HfZrPd4In2 (space group No. 187), neutral vacancy on the Pd sublattice (next to 3 Hf, 3 In, 4 Pd and 1 Zr), 32-atom cell, from the pure elements by vdW-DF3-opt1 (remark: doubtful: it includes the strain energy of another functional's geometry) => defect formation enthalpy ΔHf 1.18 eV